Simulation summary

Compound  Space group  System  Theory  Remark  Result
tetragonal AlRe₂  I4/mmm  -  r2SCAN + defect scattering theory  not checked against measurements  dilute-limit residual resistivity increase per at.% of excess Re, off-stoichiometry accommodated by Re antisites on the Al sublattice 22.2 micro-ohm cm; dilute-limit residual resistivity increase per at.% of excess Al, off-stoichiometry accommodated by Al antisites on the Re sublattice 35.2 micro-ohm cm
O vacancy with added NH near the interface of amorphous SiO₂ on amorphous InGaZnO₄  -  at a depth of 0.8 Å in amorphous InGaZnO₄ from interface 1  HISS  one site in one model; not checked against measurements  NH-radical binding energy (bound if >0), q = +1 before and after binding 4.66 eV; NH-radical binding energy (bound if >0), q = 0 before and after binding 6.30 eV
amorphous InGaZnO₄ with 6.9 OH groups/nm²  -  F atom (bonded to In of the surface; F-surface In 2.15 Å) of reacted ClF3 (split into ClF2O (with O from the slab, on In) and F (on In)), surface concentration Γ = 0.86 nm⁻²  r2SCAN ΔSCF on r2SCAN+rVV10 geometries  its lab check passed, but had no case like this; one small patch, and a learned potential made the glass; the surface is metastable, as it has a lower form; other products may be lower  F 1s binding energy (referenced to the vacuum level of the adsorbate-free surface, calibrated to one measured line) 688.26 eV
gas-phase abstraction Ir(acac)(CO)2 + H → Ir(CH3C(O)CHC(CH2)O)(CO)2 + H2  -  acac: acetylacetonate  transition-state theory with Eckart tunneling on r2SCAN-D4//ωB97X-D3(BJ)  not checked against measurements  log₁₀[k∞(100 °C)/(cm³ molec⁻¹ s⁻¹)] -10.6; log₁₀[k∞(200 °C)/(cm³ molec⁻¹ s⁻¹)] -10.6; log₁₀[k∞(300 °C)/(cm³ molec⁻¹ s⁻¹)] -10.5; log₁₀[k∞(400 °C)/(cm³ molec⁻¹ s⁻¹)] -10.4
thermal atomic layer deposition of CoSi from Co₂(CO)₈, followed by SiHCl₃ and then H₂, on the mixed Co/Si-terminated CoSi(100) surface  -  doses: 10 Pa for 2 s then 100 Pa for 10 s then 100 Pa for 10 s, with 5 s purges  a mean-field microkinetic model on RPBE//rev-vdW-DF2 (worse than guessing on published processes)  this model missed its lab check; growth from the precursor alone may be false; the model has no sink for the precursor's carbon, so any that stays limits growth; unlimited, CVD-like growth from an endless supply of gas, off the film's composition, with solid C favoured  net growth per cycle of cobalt at a deposition temperature of 200 °C 30000 atoms/nm²; net growth per cycle of silicon at a deposition temperature of 200 °C 2.5 atoms/nm²; net growth per cycle of cobalt at a deposition temperature of 300 °C 170000 atoms/nm²; net growth per cycle of silicon at a deposition temperature of 300 °C 5.2 atoms/nm²; net growth per cycle of cobalt at a deposition temperature of 400 °C 160000 atoms/nm²; net growth per cycle of silicon at a deposition temperature of 400 °C 43 atoms/nm²
amorphous multicomponent oxide with In, Ga and Zn cations in a mole ratio of 2:1:2  -  O atom (bonded to 1 In and 3 Zn at 1.95 to 2.40 Å), sample 2, generated by quenching, no defect introduced  LAK on r2SCAN geometries  such values missed their lab check; a learned potential made the glass  ¹⁷O quadrupole coupling constant (C_Q) 2.45 MHz
CoSi2  Fm-3m  fluorite-type structure, in uniaxial strain normal to (100), lateral lattice held  r2SCAN  run without spin, though a magnetic state lies lower at the highest stress  dilatation at 18% applied strain in tension 18.0 %; dilatation at 21% applied strain in tension 21.0 %; dilatation at 24% applied strain in tension 24.0 %
Mo_Ta in a-TaN  -  site-averaged  PBEsol on r2SCAN geometries  not checked against measurements; a learned potential made the glass; some hops don't start from their lowest state; some hops differ from the host atom's; sites were chosen for an easy hop of the host's atom  defect-pair binding energy with a neighbouring V_Ta (positive: attractive, negative: repulsive) -0.25 eV
zinc-blende GaAs  F-43m  vacancy of Ga, charge 0, spin 3/2, about C3v symmetry, nucleus: As with 4 Ga at 2.45 to 2.47 Å, 4.02 Å from the atom with the most spin, mean of 3 alike  r2SCAN on HSE06 geometries  rough, as it's sensitive to the k-mesh  CQ(⁷⁵As) 17.2 MHz
4H-SiC  P63mc  N on C's site next to a vacancy of C, 4H polytype, charge 0, spin 1/2, on the hexagonal site of C and the quasi-cubic site of C, about Cs symmetry, nucleus: Si with 3 C at 1.88 to 1.92 Å and 1 Si at 2.63 Å, with the most spin, mean of 2 alike  r2SCAN on HSE06 geometries  -  net unpaired spin inside the atomic Voronoi polyhedron 0.225 electrons
reaction of the SiO₂ model cluster Si(OSiH₃)₃-OH with HF₂⁻ and NH₄⁺ in water that breaks the Si–O bond  -  associative reaction path, 1 M etchant as a preformed complex, 3 added explicit waters  ωB97M-V/SMD//B3LYP-D4  this method missed its lab check; the change with temperature is unreliable  Gibbs free energy barrier at 80 °C (largest rise from the reactants or any preceding minimum) 60.6 kJ mol⁻¹; decadic logarithm of the Eyring–Polanyi rate per bond in s⁻¹ at 80 °C with the pre-formed etchant complex at 1 mol dm⁻³ 3.9
pristine Cu(111)  -  reaction [C8H17S]* + HfCp(NMe2)3 → NMe2* + [C8H17S]Hf(C5H5)(NMe2)2 (HfCp(NMe2)3 = (cyclopentadienyl)tris(dimethylamido)hafnium) at a full inhibitor layer of 1-octanethiol (bound by OctSH → C8H17S* + ½ H2; 6.1 per nm²), less one molecule per cell,, surface cell area 1.48 nm²  optB88-vdW//r2SCAN+rVV10  not checked against measurements; a lower path may exist; from a constrained structure, not a true saddle  saddle-point energy relative to the isolated reactants 5.77 eV; activation energy from the adsorbed state 6.58 eV
otherwise clean Si(001)-2×1, strained by −1.5% in its plane  -  reaction PH2* → PH* + H* (decomposition of an adsorbed fragment; the group's H moves to a surface Si atom that is two bonds from its site, and its P atom bonds to a surface Si atom that is two bonds from its site) at the two atoms of one dimer (Si-PH2 and Si-H), 2.29 nm² cell  r2SCAN+rVV10  not checked against measurements; a bare dimer is flat rather than buckled in some state  energy of reaction -0.40 eV; reaction energy to the product, at the best site found -0.69 eV
the reaction CNH* → CN* + H* on Al-terminated Al3Ta(110)  -  -  RPBE//rev-vdW-DF2  -  intrinsic activation energy of the surface step, from the adsorbed reactant 1.08 eV
amorphous GeS2  -  one Ar atom, at one cell's lowest site, centred 3.01 Å from the nearest atom of the undisturbed glass, closest contact Ar to S 3.46 Å  PBE0-D3(BJ) on r2SCAN+rVV10 geometries  not checked against measurements; a learned potential made the glass  insertion energy (from the gas phase, negative when bound) -0.11 eV
Ni/Si-terminated NiSi(010) with one Ni atom 1.6 Å below the surface replaced by Ru  -  indexed with b < a < c  RPBE on rescaled rev-vdW-DF2 geometries  the same calculation in rev-vdW-DF2 missed its lab check on pure metals  energy to replace one nickel atom with ruthenium, using solid ruthenium and ferromagnetic solid nickel as reservoirs -0.02 eV; energy change on moving the impurity to this site from an equivalent site 5.0 Å below the surface -0.03 eV